V5SiC2 (Cmcm), (130) surface by r²SCAN -> surface energy γ 2.25 J/m²